formula, space group, case, functional, remark, result
Ni adatom on Pt(111), -, -, RPBE, the same calculation in r2SCAN+rVV10 missed its lab check on metal adatoms, energy change on adsorbing an isolated atom on the surface (negative if bound) -3.392 eV
Pt₂Al₃, No. 164, "free-standing 1.18 nm diameter [2-1-10] nanowire, periodic Al₁₇Pt₁₂ cell of 29 atoms, current parallel to the wire, at 300 K", RPBE on rescaled r2SCAN geometries, not checked against measurements; partly reconstructed from the ideal cut, ballistic conductance at E − EF = -0.2 eV 6.84 G₀; ballistic conductance at E − EF = -0.1 eV 6.21 G₀; ballistic conductance at E − EF = +0.1 eV 5.54 G₀; ballistic conductance at E − EF = +0.2 eV 6.04 G₀
HfS₂ (P-3m1) with 5.56% of the S sites occupied by As (1.7×10²¹ cm⁻³), -, "undoped r2SCAN+rVV10 cell shape and volume, layered bulk with periodically placed neutral dopants", r2SCAN+rVV10, not checked against measurements, average relative change in lattice parameter for an unconstrained cell -0.352 %; c-axis strain εc for an unconstrained cell -1.565 %; lattice strain perpendicular to the c axis upon cell relaxation 0.254 %; lattice strain Δa/a0 normalised by the number of dopant atoms per unit volume -2.13 Å^3; calculated lattice-strain contribution to the doping-induced band gap change -0.054 eV
wurtzite ZnO, -, "silver at the zinc position paired with nitrogen at the oxygen position, charge +3, spin 1/2, about Cs symmetry, nucleus: Zn with 4 O at 1.91 to 2.00 Å, 4.39 Å from the atom with the most spin, mean of 2 alike", HSE06, the isotropic part lacks core polarization, ⁶⁷Zn HFC tensor eigenvalue of least magnitude 1.79 MHz; ⁶⁷Zn principal hyperfine coupling constant (intermediate in magnitude) 2.02 MHz; zinc-67 hyperfine interaction along the principal axis of strongest coupling 2.31 MHz